Simulation summary

[rev-vdW-DF2] Ir(PF3)4* on P-precovered Ir(111), 5.0 P nm⁻², 1.61 nm² cell: d(Ir_ads–P_surf), shortest = 2.50 Å, longest Ir-P bond length in the adsorbate = 2.25 Å, longest F-P bond length in the adsorbate = 1.58 Å